At the HSE06 hybrid DFT level, Ti3HfCN3 (space group P4mm) shows an electronic density of states near the Fermi level (within about 0.2 eV) of 0.286 states/eV per atom. According to PET-OMAD-S (machine-learned potential), Ir3S8 (space group R-3) has a cell volume per atom of 16.1 Å^3/atom. According to PET-MAD-S 1.6+D3(BJ) (machine-learned potential), BSi2P (space group I-42d) has an isotropic shear modulus μ (Hill approximation) of 86.15 GPa, a Hill-averaged Young's modulus of 211.4 GPa, a second-order elastic constant C11 of 209.7 GPa, a second-order elastic constant C12 of 86.71 GPa, a second-order elastic constant C13 of 87.97 GPa and a second-order elastic constant C33 of 215.7 GPa. At the PET-MAD-S 1.6 (machine-learned potential) level, Bi3Sb2S (space group P-3m1) shows a min. optical phonon freq. at Γ (imag. as negative) of -86.85 cm^-1.